Computed values

[HSE06] Sc2Si (P63/mmc): volume = 19.0 Å³ per atom
[r2SCAN] ZrAl2 (P6/mmm, hexagonal): volume = 17.9 Å³ per atom
[PET-MAD-S 1.6 (machine-learned potential)] MgHgS2 (Cm): volume = 22.2 Å³ per atom
[optB88-vdW] Au2Cu3 (R-3m, rhombohedral): volume = 15.4 Å³ per atom